Calculated properties

an O4 Ta1 W1(100) slab in Pmn2₁ (5.5 Å film) was studied in HSE12s+SOC, where its calculated band gap equals 0.9 eV.

an Al1 In3 N3 P1(112̄0) slab in P3m1 (8.9 Å film) was studied in MS-PBEl, where its calculated band gap equals 0.4 eV.

Within HSEsol, RbCl2 in P-1 is found to have a calculated band gap of 3.7 eV.

Within PBEsol, a Mg1 Sc1 Zn3(001) slab in Cmcm (8.7 Å film) is found to have a calculated band gap of 0.0 eV.

a Ba1 Sr1 Te2(112̄0) slab in R3m (4.7 Å film) was studied in HISS, where its calculated band gap equals 2.8 eV.

A thin film exposing the (0001) face of rhodium metal (Rh) (about 13 Å thick, with Ni for the outermost Rh) was studied in PBEsol, where its calculated band gap equals 0.0 eV.

The (010) surface of W4Ni3 in Cm (4.0 Å film) was studied in r²SCAN, where its calculated band gap equals 0.0 eV.

The (10-10) surface of ScZr3Ru4 in R-3m (6.6 Å film) was studied in HSE06, where its calculated band gap equals 0.0 eV.

Within HISS, a K1 Li1 O2 Zn1(110) slab in C2/m (9.4 Å film) is found to have a calculated band gap of 3.7 eV.

Within HSE12, the (100) surface of Li2HgSiSe4 in I-42m (5.7 Å film) is found to have a calculated band gap of 2.4 eV.

Within r²SCAN+SOC, Au4 Cu1 Ga2 in Pbam is found to have a calculated band gap of 0.0 eV.

As measured, bulk YGe (Cmcm) has a band gap of 0 eV (metallic, no gap). a CrB-type YGe(100) slab (6.4 Å film) was studied in r²SCAN+rVV10, where its calculated band gap equals 0.0 eV.